Simulation summary

* Pb₃Se₄ in C2/m, keeping the Sn₃Se₄ lattice: r2SCAN+D3(BJ) N(E) within ~0.2 eV of EF 0.439 states/eV per atom
* Ta₂TiNb₃C₆ in P3m1: PET-MAD-S 1.6 (machine-learned potential) bulk modulus B0 206 GPa